Relaxed structures from a DFT study of an O vacancy near the interface of amorphous Y2O3 on amorphous SiO2

They can include metastable forms and reference structures, such as a clean host or a free molecule. Learned potentials proposed many of the starting structures, and made any amorphous part.

A reaction's end (H2O129Si35Y40), relaxed in r2SCAN:
206
Lattice="11 0 0 0 11 0 0 0 24.2653" pbc="T T T"
Si 1.218 5.883 0.146
Y 9.055 6.705 0.409
Y 7.288 9.649 0.446
O 10.389 2.296 0.51
O 10.758 5.267 0.496
Si 4.255 0.886 0.585
O 6.941 7.549 0.635
O 1.248 7.429 0.672
O 5.65 0.263 1.044
O 8.71 0.275 0.99
O 2.37 5.173 1.04
Y 5.113 6.677 1.148
O 5.49 4.564 1.21
O 9.139 8.594 1.432
O 3.255 1.58 1.693
O 7.917 3.076 1.668
O 3.808 8.382 1.674
O 0.782 0.085 1.872
Y 3.726 3.739 2.106
Y 10.044 3.968 2.25
O 8.614 5.841 2.327
Y 7.114 1.097 2.619
O 6.842 9.661 2.591
Y 2.068 7.068 2.797
Y 10.13 10.006 2.758
O 5.524 2.674 3.102
Y 7.624 7.739 3.134
Y 6.899 4.434 3.197
O 5.863 6.457 3.28
Y 1.844 1.092 3.445
O 0.443 2.851 3.532
Y 4.789 9.455 3.615
O 3.299 5.215 3.657
O 0.72 8.624 3.702
O 0.488 5.747 3.768
O 8.852 0.531 3.914
O 8.764 3.818 4.345
O 3.36 7.944 4.443
O 9.025 8.79 4.439
O 3.292 10.777 4.43
O 6.027 0.361 4.455
O 2.924 2.56 4.868
Y 10.413 7.216 4.947
Y 1.649 4.367 5.027
Y 9.935 2.056 5.081
Y 5.054 2.176 5.184
Y 4.558 6.237 5.2
O 6.297 8.409 5.208
O 0.614 0.356 5.259
O 5.968 4.307 5.376
Y 1.946 9.368 5.398
Y 7.582 10.279 5.378
O 9.111 6.254 6.376
O 0.444 3.024 6.513
Y 7.909 4.437 6.511
O 2.875 5.546 6.495
O 8.233 2.096 6.557
O 0.58 7.977 6.649
Y 2.068 1.439 6.747
O 4.261 1.482 7.181
O 4.176 8.195 7.355
O 6.58 10.474 7.41
Y 6.416 8.007 7.453
O 2.099 10.362 7.498
O 6.637 5.868 7.937
Y 2.304 7.097 7.978
Y 10.96 9.9 8.19
O 8.865 8.855 8.314
Y 7.626 1.165 8.388
Y 9.932 6.7 8.353
Y 4.311 10.292 8.364
Y 10.896 3.243 8.618
O 9.029 4.463 8.574
O 0.803 5.37 8.682
O 9.911 1.074 8.927
O 2.04 2.213 8.919
Y 4.229 2.833 8.884
O 0.507 8.187 9.231
O 6.485 2.876 9.292
O 5.885 8.764 9.491
Y 7.21 4.918 9.816
O 4.586 1.035 9.96
O 2.765 6.993 10.237
H 0.671 10.661 10.183
O 8.61 6.844 10.285
Y 7.823 9.053 10.321
O 3.187 9.699 10.265
O 7.726 0.228 10.482
O 3.609 4.153 10.626
Y 1.625 5.225 10.655
O 0.057 3.552 10.889
Y 2.571 0.699 11.019
O 5.507 5.989 11.047
Y 9.838 0.767 11.102
Y 4.569 8.048 11.097
Y 1.341 8.617 11.194
Y 6.15 1.554 11.505
O 10.962 6.493 11.521
O 9.87 9.514 11.577
Si 4.68 4.756 11.719
Si 9.373 6.402 11.662
O 8.651 4.942 11.888
O 8.315 2.309 12.039
O 5.748 3.617 12.051
O 0.711 1.542 12.268
H 1.674 10.326 12.288
Si 0.403 3.098 12.411
O 6.403 9.091 12.352
O 4.155 1.003 12.618
O 8.866 7.429 12.837
O 3.152 8.236 12.809
Si 8.671 3.624 12.886
O 1.643 4.061 12.889
O 3.752 5.384 12.963
Si 9.568 8.888 13.046
O 10.191 3.45 13.42
Si 2.404 5.169 13.832
O 10.994 8.641 13.761
Si 6.897 9.733 13.752
O 8.54 9.912 13.761
O 6.252 0.271 13.877
O 1.36 6.411 14.01
Si 4.595 0.478 14.06
O 7.758 3.969 14.15
Si 3.478 8.572 14.335
O 4.113 10.03 14.517
Si 0.857 7.743 14.81
O 4.478 7.463 14.996
O 6.631 8.878 15.107
O 4.111 1.498 15.216
O 6.843 6.264 15.158
O 2.686 4.69 15.335
O 2.142 8.578 15.255
Si 7.322 4.765 15.472
Si 5.952 7.512 15.658
O 0.079 4.218 15.936
O 6.078 3.954 16.094
O 10.986 7.484 16.133
Si 1.628 4.125 16.422
O 1.948 2.557 16.507
O 8.576 4.798 16.511
Si 3.328 1.74 16.61
O 9.368 2.295 16.815
Si 9.823 3.842 16.892
O 2.844 0.384 17.33
O 6.86 1.694 17.303
O 5.868 7.467 17.296
Si 5.892 3.017 17.382
O 4.341 2.627 17.502
Si 10.583 7.89 17.644
O 9.091 8.502 17.612
O 1.716 4.956 17.817
Si 8.386 1.568 17.882
O 4.185 9.307 17.944
O 8.954 0.084 18.114
O 6.801 9.737 18.082
Si 5.606 8.681 18.345
O 10.342 4.048 18.425
O 0.539 8.946 18.418
O 10.633 6.558 18.522
Si 8.349 9.643 18.478
Si 3.457 10.597 18.583
O 6.338 3.857 18.696
Si 0.423 5.185 18.802
O 4.525 0.592 19.277
O 8.379 2.318 19.322
O 2.419 10.104 19.714
Si 7.171 3.206 19.928
Si 1.101 9.199 19.924
O 5.619 8.45 19.953
O 8.489 9.265 20.058
O 0.894 5.202 20.331
Si 5.007 1.117 20.723
O 6.162 2.242 20.73
O 1.357 7.801 20.72
O 0.051 10.064 20.814
O 7.737 4.37 20.868
O 3.29 6.041 21.014
Si 1.707 6.284 21.223
O 8.393 6.894 21.307
Si 5.466 9.201 21.413
O 5.645 10.819 21.413
O 3.75 1.793 21.474
Si 8.302 8.498 21.45
O 5.879 6.114 21.609
Si 7.424 5.664 21.779
Si 4.388 5.799 22.181
O 4.172 8.805 22.177
O 6.907 8.867 22.216
Si 10.683 10.043 22.399
O 4.45 4.18 22.482
O 9.435 8.952 22.553
Si 3.658 2.78 22.763
O 1.321 6.043 22.765
O 10.183 0.477 22.996
O 8.005 1.892 23.301
O 7.763 5.284 23.307
O 0.988 9.785 23.258
O 2.223 2.764 23.397
O 4.028 6.601 23.512
O 4.744 2.173 23.893
Y 2.847 8.723 23.899
Si 9.246 1.356 24.133
Y 6.778 3.429 24.087
O 3.283 10.908 24.051
Y 1.205 0.972 24.239

A reaction's end (H2O129Si35Y40), relaxed in r2SCAN:
206
Lattice="11 0 0 0 11 0 0 0 24.2653" pbc="T T T"
Si 1.217 5.888 0.147
Y 9.054 6.71 0.412
Y 7.286 9.653 0.449
O 10.387 2.3 0.511
O 10.757 5.271 0.497
Si 4.252 0.889 0.588
O 6.94 7.552 0.641
O 1.246 7.434 0.673
O 5.646 0.264 1.048
O 8.706 0.28 0.991
O 2.372 5.179 1.04
Y 5.11 6.681 1.15
O 5.489 4.568 1.211
O 9.137 8.599 1.434
O 3.252 1.583 1.696
O 7.915 3.081 1.668
O 3.806 8.386 1.675
O 0.78 0.089 1.873
Y 3.725 3.743 2.106
Y 10.043 3.973 2.252
O 8.613 5.846 2.33
Y 7.112 1.101 2.62
O 6.842 9.666 2.595
Y 2.066 7.072 2.798
Y 10.129 10.01 2.76
O 5.522 2.679 3.103
Y 7.622 7.743 3.137
Y 6.898 4.438 3.199
O 5.861 6.46 3.281
Y 1.842 1.096 3.447
O 0.441 2.855 3.534
Y 4.787 9.46 3.615
O 3.297 5.218 3.658
O 0.718 8.628 3.704
O 0.486 5.75 3.768
O 8.85 0.535 3.916
O 8.762 3.821 4.346
O 3.359 7.948 4.443
O 9.023 8.793 4.442
O 3.29 10.781 4.432
O 6.025 0.366 4.456
O 2.921 2.564 4.87
Y 10.411 7.219 4.948
Y 1.647 4.37 5.028
Y 9.934 2.06 5.083
Y 5.051 2.18 5.185
Y 4.556 6.241 5.2
O 6.295 8.413 5.209
O 0.612 0.36 5.26
O 5.966 4.311 5.378
Y 1.945 9.372 5.399
Y 7.58 10.283 5.379
O 9.111 6.257 6.377
O 0.442 3.027 6.515
Y 7.907 4.44 6.512
O 2.873 5.55 6.496
O 8.232 2.101 6.559
Y 2.066 1.443 6.749
O 0.579 7.981 6.65
O 4.26 1.485 7.182
O 4.173 8.2 7.355
O 6.579 10.478 7.411
Y 6.415 8.011 7.454
O 2.097 10.366 7.5
O 6.638 5.873 7.938
Y 2.302 7.1 7.979
Y 10.957 9.902 8.19
O 8.861 8.857 8.313
Y 7.624 1.169 8.39
Y 9.929 6.702 8.355
Y 4.309 10.296 8.365
Y 10.895 3.246 8.621
O 9.027 4.467 8.576
O 0.802 5.373 8.684
O 9.909 1.078 8.929
O 2.038 2.217 8.919
Y 4.227 2.837 8.885
O 0.504 8.191 9.232
O 6.482 2.881 9.293
O 5.882 8.767 9.491
Y 7.208 4.922 9.817
O 4.585 1.039 9.961
O 2.763 6.997 10.238
H 0.67 10.665 10.184
O 8.608 6.848 10.287
Y 7.821 9.057 10.32
O 3.186 9.703 10.267
O 7.723 0.232 10.484
O 3.607 4.156 10.627
Y 1.623 5.229 10.657
O 0.056 3.556 10.892
Y 2.569 0.703 11.02
O 5.505 5.992 11.048
Y 9.835 0.77 11.104
Y 4.568 8.051 11.098
Y 1.339 8.621 11.195
Y 6.148 1.557 11.508
O 10.961 6.497 11.522
O 9.867 9.517 11.577
Si 4.678 4.76 11.72
Si 9.371 6.406 11.664
O 8.65 4.946 11.889
O 8.313 2.313 12.041
O 5.743 3.62 12.054
O 0.709 1.545 12.27
H 1.671 10.33 12.288
Si 0.401 3.101 12.414
O 6.404 9.091 12.353
O 4.152 1.006 12.621
O 8.867 7.432 12.84
O 3.15 8.242 12.811
Si 8.669 3.628 12.887
O 1.643 4.062 12.894
O 3.747 5.391 12.961
Si 9.568 8.892 13.046
O 10.189 3.454 13.422
Si 2.401 5.174 13.833
O 10.994 8.647 13.761
Si 6.897 9.734 13.752
O 8.54 9.915 13.762
O 6.251 0.272 13.875
O 1.356 6.415 14.01
Si 4.595 0.481 14.061
O 7.755 3.975 14.151
Si 3.477 8.575 14.337
O 4.11 10.034 14.521
Si 0.855 7.747 14.811
O 4.478 7.466 14.995
O 6.63 8.882 15.108
O 4.119 1.501 15.219
O 6.845 6.27 15.162
O 2.686 4.7 15.338
O 2.141 8.578 15.258
Si 7.322 4.769 15.474
Si 5.951 7.516 15.66
O 0.08 4.222 15.938
O 6.077 3.96 16.096
O 10.979 7.493 16.133
Si 1.63 4.128 16.422
O 1.952 2.561 16.5
O 8.576 4.8 16.512
Si 3.33 1.744 16.611
O 9.37 2.297 16.817
Si 9.824 3.845 16.894
O 2.844 0.39 17.332
O 6.861 1.698 17.302
O 5.865 7.472 17.298
Si 5.893 3.022 17.384
O 4.342 2.63 17.506
Si 10.58 7.893 17.646
O 9.085 8.499 17.622
O 1.718 4.953 17.821
Si 8.386 1.57 17.882
O 4.181 9.31 17.948
O 8.953 0.084 18.111
O 6.797 9.742 18.084
Si 5.603 8.685 18.347
O 10.341 4.051 18.427
O 0.534 8.952 18.419
O 10.64 6.561 18.521
Si 8.345 9.646 18.481
Si 3.455 10.601 18.586
O 6.341 3.861 18.697
Si 0.425 5.186 18.804
O 4.523 0.594 19.281
O 8.379 2.317 19.324
O 2.413 10.111 19.715
Si 7.173 3.209 19.929
Si 1.097 9.203 19.925
O 5.618 8.454 19.955
O 8.481 9.278 20.064
O 0.894 5.204 20.334
Si 5.007 1.121 20.726
O 6.16 2.248 20.73
O 1.357 7.804 20.719
O 0.047 10.065 20.816
O 7.741 4.372 20.869
O 3.289 6.044 21.014
Si 1.706 6.288 21.224
O 8.39 6.899 21.3
Si 5.463 9.206 21.415
O 5.649 10.824 21.416
O 3.751 1.795 21.479
Si 8.297 8.502 21.452
O 5.879 6.114 21.605
Si 7.425 5.668 21.777
Si 4.388 5.802 22.181
O 4.165 8.814 22.174
O 6.902 8.867 22.22
Si 10.679 10.045 22.401
O 4.447 4.184 22.486
O 9.43 8.954 22.556
Si 3.657 2.783 22.767
O 1.321 6.05 22.767
O 10.179 0.48 22.998
O 8.003 1.898 23.301
O 7.763 5.292 23.305
O 0.985 9.788 23.26
O 2.222 2.767 23.4
O 4.032 6.608 23.51
O 4.743 2.177 23.897
Y 2.845 8.728 23.9
Si 9.243 1.36 24.133
Y 6.777 3.436 24.087
O 3.28 10.913 24.053
Y 1.202 0.975 24.24

A reaction's end (H2O129Si35Y40), relaxed in r2SCAN:
206
Lattice="11 0 0 0 11 0 0 0 24.2653" pbc="T T T"
Si 1.228 5.861 0.178
O 10.396 2.279 0.535
O 10.767 5.249 0.529
Y 9.056 6.684 0.454
Y 7.291 9.63 0.456
Si 4.264 0.873 0.603
O 6.948 7.524 0.639
O 1.259 7.412 0.691
O 5.672 0.267 1.04
O 8.709 0.262 0.99
O 2.389 5.159 1.068
O 5.496 4.553 1.241
Y 5.12 6.666 1.177
O 9.137 8.581 1.46
O 3.269 1.559 1.722
O 7.919 3.073 1.675
O 3.809 8.366 1.699
O 0.794 0.067 1.895
Y 3.738 3.72 2.14
Y 10.05 3.946 2.282
O 8.629 5.843 2.387
Y 7.128 1.085 2.63
O 6.816 9.639 2.581
Y 2.082 7.059 2.817
Y 10.142 9.987 2.781
O 5.534 2.659 3.131
Y 6.912 4.42 3.231
Y 7.616 7.749 3.175
O 5.868 6.446 3.317
Y 1.851 1.07 3.471
O 0.456 2.83 3.557
O 3.306 5.201 3.691
O 0.725 8.601 3.722
Y 4.801 9.447 3.67
O 0.504 5.714 3.759
O 8.865 0.507 3.908
O 8.743 3.742 4.342
O 6.037 0.333 4.461
O 3.359 7.924 4.481
O 9.022 8.789 4.476
O 3.291 10.768 4.501
O 2.925 2.547 4.883
Y 10.391 7.165 4.92
Y 1.65 4.348 5.046
Y 9.931 2.035 5.096
Y 5.058 2.134 5.202
Y 4.562 6.211 5.217
O 6.292 8.444 5.228
O 0.594 0.327 5.276
O 5.943 4.289 5.415
Y 1.938 9.341 5.436
Y 7.612 10.328 5.44
O 9.177 6.053 6.305
O 8.151 1.941 6.461
O 0.451 3.019 6.537
Y 7.832 4.352 6.603
O 2.903 5.505 6.561
O 0.546 7.918 6.643
Y 2.042 1.416 6.764
O 4.223 1.473 7.2
O 4.102 8.275 7.398
O 6.511 10.536 7.449
Y 6.422 8.072 7.466
O 2.026 10.365 7.542
O 6.736 5.98 7.959
Y 2.267 7.097 7.981
O 8.67 8.688 8.053
Y 10.812 9.892 8.114
Y 9.851 6.668 8.277
Y 7.545 1.26 8.391
Y 4.308 10.333 8.35
Y 10.918 3.297 8.646
O 9.05 4.497 8.637
Y 4.268 2.977 8.78
O 6.486 3.168 8.776
O 0.802 5.422 8.751
O 9.848 1.316 8.865
O 2.088 2.199 8.962
O 0.41 8.223 9.213
O 5.856 8.843 9.525
H 9.617 10.126 9.733
Y 7.209 4.981 9.833
O 4.689 1.231 9.967
Y 7.876 9.123 10.245
H 0.728 10.758 10.21
O 8.627 6.916 10.311
O 2.698 7.12 10.276
O 3.145 9.879 10.368
O 7.619 0.298 10.506
O 3.547 4.246 10.56
Y 1.575 5.314 10.73
Y 2.607 0.936 10.837
O 0.141 3.522 10.929
Y 9.813 0.74 10.977
O 5.451 6.095 11.039
Y 4.545 8.168 11.139
Y 1.259 8.702 11.092
Si 4.642 4.822 11.64
O 10.972 6.619 11.594
Y 6.128 1.501 11.659
Si 9.378 6.497 11.698
O 5.749 3.666 11.803
O 8.735 4.999 11.915
O 10.109 9.591 11.86
O 8.263 2.383 11.954
O 0.823 1.46 12.265
Si 0.454 3.011 12.439
O 6.329 9.164 12.374
O 4.063 1.008 12.646
Si 8.699 3.637 12.849
O 2.989 8.452 12.822
O 3.732 5.375 12.945
O 8.833 7.508 12.867
O 1.647 4.015 12.965
Si 9.566 8.932 13.217
O 10.19 3.314 13.405
Si 6.835 9.764 13.783
O 8.463 9.964 13.808
O 6.163 0.305 13.919
Si 2.41 5.15 13.868
O 1.373 6.403 14.045
Si 4.498 0.508 14.103
O 7.756 3.988 14.1
O 10.85 8.616 14.13
Si 3.402 8.616 14.362
O 4.024 10.074 14.612
O 4.448 7.472 14.883
Si 0.849 7.66 14.958
O 6.794 6.251 15.143
O 6.57 8.884 15.12
O 4.024 1.558 15.232
O 2.703 4.701 15.381
Si 7.321 4.76 15.441
O 2.128 8.533 15.357
Si 5.893 7.501 15.626
O 0.084 4.212 15.928
O 6.102 3.914 16.069
O 0.101 7.256 16.32
Si 1.618 4.174 16.469
O 8.584 4.8 16.467
O 1.942 2.615 16.634
Si 3.309 1.777 16.671
O 9.369 2.293 16.82
Si 9.822 3.841 16.881
O 6.872 1.67 17.312
O 5.78 7.447 17.261
O 2.824 0.411 17.369
Si 5.925 3.006 17.383
O 4.373 2.632 17.532
O 9.137 8.489 17.589
Si 10.598 7.825 17.745
O 1.66 5.044 17.841
Si 8.4 1.549 17.89
O 4.188 9.335 17.921
O 8.959 0.06 18.106
O 6.822 9.674 18.05
Si 5.589 8.668 18.325
O 10.325 4.056 18.419
O 0.569 8.901 18.466
Si 8.367 9.61 18.463
Si 3.457 10.601 18.601
O 6.398 3.859 18.678
O 10.547 6.561 18.721
Si 0.383 5.19 18.866
O 4.529 0.593 19.288
O 8.398 2.288 19.335
O 2.444 10.078 19.741
Si 7.199 3.199 19.93
O 5.596 8.45 19.935
Si 1.13 9.168 19.969
O 8.503 9.229 20.043
O 0.911 5.15 20.377
Si 5.018 1.117 20.732
O 6.165 2.25 20.717
O 1.38 7.77 20.766
O 0.075 10.042 20.841
O 7.766 4.358 20.873
O 3.306 6.013 21.035
Si 1.723 6.246 21.258
O 8.41 6.877 21.322
Si 8.31 8.482 21.449
Si 5.465 9.195 21.405
O 5.661 10.815 21.409
O 3.765 1.788 21.493
O 5.898 6.091 21.614
Si 7.445 5.647 21.794
Si 4.409 5.785 22.201
O 4.174 8.806 22.179
O 6.907 8.849 22.196
Si 10.69 10.031 22.422
O 4.463 4.17 22.513
O 9.429 8.954 22.559
Si 3.663 2.772 22.785
O 1.344 6.005 22.799
O 10.195 0.472 23.008
O 8.022 1.9 23.305
O 7.778 5.264 23.321
O 0.988 9.766 23.29
O 2.224 2.749 23.41
O 4.057 6.6 23.526
O 4.742 2.167 23.917
Y 2.859 8.709 23.918
Si 9.252 1.349 24.143
Y 6.778 3.418 24.106
O 3.291 10.895 24.072
Y 1.21 0.957 24.263

A reaction's end (H2O129Si35Y40), relaxed in HSE06:
206
Lattice="11 0 0 0 11 0 0 0 24.2653" pbc="T T T"
Si 1.207 5.885 0.15
Y 9.018 6.708 0.417
O 10.366 2.296 0.512
O 10.736 5.303 0.517
Y 7.262 9.657 0.489
Si 4.229 0.901 0.618
O 1.28 7.429 0.671
O 6.921 7.563 0.66
O 8.674 0.284 0.999
O 2.342 5.146 1.035
O 5.617 0.27 1.091
Y 5.103 6.677 1.149
O 5.479 4.569 1.214
O 9.117 8.596 1.441
O 3.229 1.616 1.707
O 7.898 3.074 1.678
O 3.813 8.378 1.677
O 0.744 0.114 1.897
Y 3.718 3.759 2.111
Y 10.013 3.968 2.245
O 8.585 5.837 2.318
Y 7.098 1.11 2.643
O 6.837 9.668 2.626
Y 2.049 7.091 2.808
Y 10.109 10.011 2.769
O 5.512 2.692 3.111
Y 7.612 7.733 3.133
Y 6.887 4.437 3.203
O 5.856 6.456 3.273
Y 1.818 1.125 3.451
O 0.42 2.886 3.536
O 3.282 5.236 3.646
Y 4.766 9.468 3.6
O 0.708 8.652 3.707
O 0.495 5.796 3.805
O 8.835 0.534 3.939
O 8.746 3.819 4.331
O 3.349 7.969 4.441
O 9.007 8.779 4.434
O 3.27 10.787 4.378
O 6.009 0.387 4.467
O 2.91 2.581 4.872
Y 1.636 4.389 5.027
Y 10.425 7.254 4.976
Y 9.925 2.079 5.086
Y 5.033 2.202 5.182
Y 4.539 6.248 5.169
O 6.272 8.403 5.215
O 0.618 0.392 5.262
O 5.966 4.325 5.377
Y 1.94 9.411 5.387
Y 7.547 10.256 5.353
O 9.164 6.247 6.389
O 0.438 3.048 6.505
Y 7.916 4.47 6.511
O 2.865 5.584 6.469
O 8.281 2.18 6.602
O 0.594 8.041 6.65
Y 2.06 1.473 6.752
O 4.255 1.506 7.177
O 4.163 8.224 7.384
O 6.615 10.485 7.396
Y 6.372 8.022 7.461
O 2.108 10.398 7.488
O 6.658 5.899 7.936
Y 2.295 7.111 7.966
Y 10.975 9.897 8.193
O 8.904 8.866 8.339
Y 7.646 1.184 8.377
Y 9.926 6.712 8.375
Y 4.291 10.311 8.375
Y 10.885 3.265 8.604
O 9.026 4.492 8.587
O 0.798 5.389 8.671
O 9.918 1.089 8.933
O 2.038 2.258 8.889
Y 4.221 2.83 8.893
O 0.528 8.193 9.225
O 6.482 2.88 9.292
O 5.886 8.787 9.49
Y 7.21 4.931 9.804
O 4.567 1.042 9.963
O 2.768 7.001 10.226
H 0.676 10.658 10.19
O 8.596 6.859 10.294
Y 7.83 9.074 10.307
O 3.189 9.706 10.267
O 7.727 0.246 10.464
O 3.602 4.172 10.606
Y 1.623 5.236 10.634
O 0.067 3.568 10.869
Y 2.58 0.689 11.044
O 5.503 5.989 11.041
Y 9.835 0.771 11.09
Y 4.576 8.046 11.081
Y 1.358 8.614 11.178
Y 6.155 1.57 11.485
O 10.962 6.5 11.492
O 9.849 9.527 11.581
Si 4.671 4.761 11.706
Si 9.376 6.408 11.656
O 8.662 4.945 11.872
O 8.314 2.315 12.027
O 5.724 3.613 12.036
O 0.718 1.552 12.236
O 6.43 9.078 12.347
H 1.673 10.317 12.292
Si 0.407 3.105 12.385
O 4.179 0.99 12.616
O 8.893 7.42 12.847
O 3.173 8.227 12.793
Si 8.678 3.629 12.868
O 1.638 4.07 12.87
O 3.743 5.381 12.951
Si 9.574 8.886 13.046
O 10.196 3.441 13.397
O 0.008 8.649 13.747
Si 2.398 5.169 13.82
Si 6.909 9.711 13.753
O 8.548 9.89 13.784
O 6.27 0.249 13.875
O 1.363 6.415 14.005
Si 4.619 0.458 14.052
O 7.767 3.987 14.128
Si 3.495 8.556 14.319
O 4.133 10.009 14.495
Si 0.867 7.753 14.797
O 4.484 7.447 14.992
O 6.631 8.855 15.103
O 4.131 1.464 15.214
O 6.846 6.249 15.192
O 2.158 8.577 15.233
O 2.677 4.682 15.319
Si 7.336 4.748 15.468
Si 5.95 7.499 15.668
O 0.092 4.18 15.938
O 6.104 3.916 16.078
O 10.998 7.517 16.123
Si 1.641 4.1 16.414
O 1.979 2.539 16.49
O 8.593 4.762 16.499
Si 3.351 1.716 16.604
O 9.39 2.267 16.837
Si 9.838 3.815 16.896
O 2.853 0.371 17.332
O 6.883 1.676 17.315
O 5.853 7.465 17.304
Si 5.915 2.996 17.375
O 4.368 2.6 17.491
Si 10.595 7.891 17.639
O 9.1 8.489 17.622
O 1.73 4.923 17.812
Si 8.402 1.551 17.902
O 4.188 9.3 17.973
O 8.958 0.067 18.142
O 6.81 9.712 18.1
O 10.352 4.042 18.424
Si 5.606 8.67 18.364
O 0.533 8.944 18.435
O 10.666 6.546 18.489
Si 8.357 9.623 18.492
Si 3.453 10.591 18.594
O 6.357 3.849 18.68
Si 0.44 5.173 18.79
O 4.511 0.59 19.286
O 8.388 2.313 19.334
O 2.411 10.1 19.718
Si 7.176 3.204 19.922
Si 1.095 9.197 19.937
O 5.62 8.442 19.973
O 8.5 9.24 20.067
O 0.897 5.204 20.321
Si 5.014 1.114 20.721
O 6.156 2.246 20.712
O 1.349 7.801 20.735
O 0.058 10.068 20.831
O 7.729 4.368 20.867
O 3.275 6.046 21.029
Si 1.692 6.281 21.231
O 8.375 6.882 21.326
Si 5.486 9.207 21.426
O 5.674 10.821 21.395
O 3.765 1.774 21.488
Si 8.311 8.486 21.462
O 5.861 6.087 21.621
Si 7.408 5.651 21.786
Si 4.368 5.785 22.193
O 4.207 8.835 22.223
O 6.926 8.877 22.228
Si 10.683 10.037 22.413
O 4.408 4.17 22.494
O 9.456 8.926 22.551
Si 3.644 2.758 22.77
O 1.295 6.029 22.767
O 10.161 0.459 23.019
O 7.993 1.905 23.31
O 7.741 5.274 23.314
O 0.987 9.794 23.276
O 2.203 2.719 23.381
O 4.02 6.598 23.517
O 4.729 2.171 23.911
Y 2.854 8.735 23.91
Si 9.224 1.355 24.14
Y 6.766 3.426 24.109
O 3.258 10.912 24.105
Y 1.18 0.968 24.257
